Calculated properties

- Gd_Hf–V_O pair at the 180° domain wall lying in the (010) plane of the polar o-phase (Pca2₁) of HfO₂, with the tetragonal pattern reversed and the polar layers in register, which is locally Pbca, charge +1, defect at (0, 0, 0) and (0.25, -0.25, 0.25) of the non-polar parent's cell, 3-fold O site, one defect per 53 Å² of wall: r²SCAN+rVV10 d_min(Gd) at the lowest-energy domain-wall site 2.14 Å, AIM charge of Gd (Bader partitioning) at its optimal site at the domain wall 2.17 e, shortest Gd bond length in the preferred domain 2.14 Å, net Bader charge of Gd in the lower-energy domain 2.18 e